Simulation summary

| crystal | symmetry | theory | result |
|---|---|---|---|
| Ba$_{4}$BiSn$_{3}$O$_{12}$ | Im$\bar{3}$m | DFT-r2SCAN | states at Fermi level with spin-orbit coupling 0.14 per eV per atom |
| Pd8Ga2Bi | C2/m | DFT-r2SCAN | states at Fermi level with spin-orbit coupling 0.41 per eV per atom |
| V7Te12 | C2/m | r2SCAN+rVV10 | states at Fermi level with spin-orbit coupling 0.26 per eV per atom |
| La$_{4}$BiSb$_{2}$As | P2/m | r2SCAN+rVV10 | states at Fermi level with spin-orbit coupling 0.09 per eV per atom |
| Y$_{6}$Zn$_{2}$Sn | Immm | DFT-r2SCAN | states at Fermi level with spin-orbit coupling 0.65 per eV per atom |
| Sc$_{3}$IrCu | Cmcm | DFT-r2SCAN | states at Fermi level with spin-orbit coupling 0.65 per eV per atom; cohesive energy with spin-orbit coupling 5.04 eV/atom |
| BaPtZn$_{2}$ | Cmcm | DFT-r2SCAN | states at Fermi level with spin-orbit coupling 0.43 per eV per atom |
| Ir$_{2}$VTe$_{6}$ | C2/m | DFT-r2SCAN | states at Fermi level with spin-orbit coupling 0.26 per eV per atom |
| Y4SnAsS2 | Imma | DFT-r2SCAN | states at Fermi level with spin-orbit coupling 0.30 per eV per atom |
| ScHfCu$_{10}$ | Pmmm | DFT-r2SCAN | states at Fermi level with spin-orbit coupling 0.65 per eV per atom; cohesive energy with spin-orbit coupling 4.16 eV/atom |
| Hf$_{3}$InCN | P$\bar{3}$m1 | DFT-r2SCAN | states at Fermi level with spin-orbit coupling 0.32 per eV per atom |
| TaFe$_{4}$Al | F$\bar{4}$3m | DFT-r2SCAN | states at Fermi level with spin-orbit coupling 0.52 per eV per atom; cohesive energy with spin-orbit coupling 5.07 eV/atom |